| Compound | System | Method | Remark | Defect charge transition energy (+3/+2) above the valence band edge of orthorhombic HfO2 [eV] |
|---|---|---|---|---|
| O vacancy plus H close to the interface between orthorhombic-phase HfO2(100) and amorphous SiO2 | 0.7 Å into the orthorhombic HfO2 from interface 1 | HSE06 | one site in one model; a metastable level; the passivant doesn't stay bonded at the defect; the defect moves or rebonds away from this site; its depth differs with its charge; this method missed its lab check | 5.73 |